First-principles data

Compound	Symmetry	Functional	Computed Eg [eV]	observed
KMgPdCl₆	C2	r2SCAN+rVV10	0.76	-
KBaLaBr₆	P-31c	r2SCAN+rVV10	4.40	-
CuPd₂O₄	Fd-3m	HSE06	0.00	-
C₁₅H₁₂ClN₃O	P-1	HSE06	3.85	-
ZrPt₇Ge₂	I4/mmm	r²SCAN	0.00	-
1T-Sc₂CCl₂	P-3m1	r2SCAN+rVV10	1.09	-
YIrO₅	C2/c	HSE06	0.71	-
Rb6ZnS4	P63mc	HSE06	2.75	-
YPd3	I4/mmm	r²SCAN	0.00	YPd3 (Pm-3m): band gap = 0 eV (a metal, no gap)
C₁₀H₆F₄O₄	P2₁/c	HSE06	4.01	-
MoCrAs₂	Imm2	HSE06	0.00	-
C₁₄H₁₆N₂O₃	P-1	r2SCAN+rVV10	2.59	-